DFT results

With vdW-DF3-opt1, we obtain for tetragonal La₂AgAuIn₆ (P4mm, No. 99) (2/2 SL) (remark: doubtful: differences from other cells or methods may come from unequal k-meshes, smearings or other settings) a DOS within ~0.4 eV of E_F of 0.353 states/eV per atom.
Calculations on tetragonal ordered Os₄Al₀.₅Ga₀.₅ (P4/m, No. 83) (1/1 SL) with GGA-PBEsol yield a DOS within ~0.4 eV of E_F of 0.945 states/eV per atom.
Calculations on TaTiW2 (Pmma) (2 + 2 superlattice) with GGA-PBEsol yield a DOS within ~0.4 eV of E_F of 1.127 states/eV per atom.
Calculations on orthorhombic K₂Ga₂O₂TeS (Pmm2, No. 25) (2/2 SL) with GGA-PBEsol (remark: doubtful: the k-mesh, or the interpolation on it, may be too coarse) yield a DOS within ~0.4 eV of E_F of 0.172 states/eV per atom.
With TPSS, we obtain for trigonal NbMoCN (P3̄m1, No. 164) (2/2 SL) a DOS within ~0.4 eV of E_F of 0.529 states/eV per atom.
With MS0, we obtain for Pt2CoNi2Al3 (R3m) a DOS within ~0.4 eV of E_F of 0.826 states/eV per atom, a spin polarization near the Fermi level of -36.19 % and a largest atomic spin magnetic moment of 1.852 Bohr magnetons.
With r2SCAN meta-GGA, we obtain for monoclinic Ni₃Cu (C2/m, No. 12) a DOS within ~0.4 eV of E_F of 0.978 states/eV per atom, a spin polarization near the Fermi level of -67.26 % and a largest atomic spin magnetic moment of 0.660 Bohr magnetons.
Calculations on Y2SnGe (Amm2) (1 + 1 superlattice) with optB88-vdW yield a DOS within ~0.4 eV of E_F of 0.551 states/eV per atom.
Calculations on CrIr3 (Pm-3m) with DFT-LDA yield a DOS within ~0.4 eV of E_F of 0.785 states/eV per atom, a spin polarization near the Fermi level of 28.18 %, a largest atomic spin magnetic moment of 1.242 Bohr magnetons, a magneto-crystalline anisotropy energy per atom (positive values indicate an easy axis) of 0.000 meV/atom, a magnetocrystalline anisotropy energy density (positive for an easy axis) of 0.000 MJ/m³ and an orbital magnetic moment μ_L of the most magnetic species of 0.036 Bohr magnetons.
Calculations on tetragonal Pd₂Al (I4/mcm, No. 140) with HSE06 hybrid DFT yield a DOS within ~0.4 eV of E_F of 0.286 states/eV per atom.
With GGA-PBEsol, we obtain for TaMoIr4Co2 (Pm) (1 + 1 superlattice) a DOS within ~0.4 eV of E_F of 0.683 states/eV per atom.
With r2SCAN+SOC, we obtain for FrCdAs (P-6m2) a DOS within ~0.4 eV of E_F of 0.072 states/eV per atom.
With GGA-PBEsol, we obtain for orthorhombic YNi₂SiGe (Pma2, No. 28) (2/2 SL) a DOS within ~0.4 eV of E_F of 0.528 states/eV per atom, a Voigt–Reuss–Hill shear modulus of 66.00 GPa, a Young's modulus E in the Hill approximation of 171.8 GPa, a ν (Hill average) of 0.302, a polycrystalline P-wave velocity of 5.841 km s⁻¹ and an isotropic aggregate V_S of 3.111 km s⁻¹.
Calculations on hexagonal titanium monoselenide (P6̄m2, No. 187) with WC yield a DOS within ~0.4 eV of E_F of 0.415 states/eV per atom.
With GGA-PBEsol, we obtain for cubic Mo₆AlPt (Pm3̄, No. 200) (1/1 SL) a DOS within ~0.4 eV of E_F of 0.719 states/eV per atom.
With MS2, we obtain for hexagonal Sc₂ZrO (P6₃/mmc, No. 194) a DOS within ~0.4 eV of E_F of 0.885 states/eV per atom.